Computed values

r2SCAN meta-GGA run on SrIn2S4 [I422] finished: median energy of the optical transitions = 6.255 eV
v2-sregTM run on IrP2 [P21/c, no. 14] finished: median energy of the optical transitions = 4.313 eV
HSE06+BSE run on ZnSn2O3 [Pmn21, no. 31] finished: median energy of the optical transitions = 3.691 eV
EV93 run on Yb2O2S [P-3m1] finished: median energy of the optical transitions = 7.983 eV
TASK run on Ti2Hf2CdMgO10 [Cm, no. 8] finished: median energy of the optical transitions = 8.741 eV
HSE06 hybrid DFT run on CoAsP [P21/c, no. 14] finished: median energy of the optical transitions = 3.935 eV
GGA-PBEsol run on Hf2Cu4Se5S [Pm, no. 6] finished: median energy of the optical transitions = 3.045 eV, energy of mixing from Cu2HfS3 and Cu2HfSe3 in the P21/m structure = 0.613 meV/atom
rev-vdW-DF2 run on WMo3S4Se4 [Pm, no. 6] finished: median energy of the optical transitions = 3.728 eV, energy of mixing from WSSe and MoSSe in the Pnnm structure = -0.989 meV/atom
GGA-PBEsol run on AgYBaTe3 [Cmcm, no. 63] finished: median energy of the optical transitions = 3.718 eV
TASK run on Cu2HgSiSe2Te2 [Aem2] finished: median energy of the optical transitions = 4.075 eV
rev-vdW-DF2 run on VS2H [R3m, no. 160] finished: median energy of the optical transitions = 3.486 eV
r2SCAN meta-GGA run on Al5Ga2InN8 [C222, no. 21] finished: median energy of the optical transitions = 8.460 eV
HSE06 hybrid DFT run on ullmannite-type IrSbSe finished: median energy of the optical transitions = 4.635 eV
HSE06 hybrid DFT run on Ga3AlAs3Sb [Cm] finished: median energy of the optical transitions = 4.580 eV
r2SCAN meta-GGA run on wurtz-stannite CdLi2GeO4 finished: median energy of the optical transitions = 9.985 eV
B1WC run on ordered ZnAs1.25P0.75 [P1, no. 1] finished: median energy of the optical transitions = 4.979 eV